crystal, symmetry, case, method, binding energy (positive if they attract) (Fermi level at mid-gap) [eV], binding energy (positive if they attract) (Fermi level at the conduction band's bottom) [eV], binding energy (positive if they attract) (between neutral defects) [eV]
monoclinic hafnium oxide, #14, La–vacancy complex (La_Hf–v_O), HSE06, 1.27, 0.18, 4.24